Simulation summary

## acetylacetone (enol) adsorbed on Pt(111), with a quarter layer of O in fcc hollows (2×2), 0.94 intact molecules per nm²
vdW-DF2 results
remark: a bond of the surface opens
shortest bond length between an C atom of the adsorbate and an O atom of the surface: 1.36 Å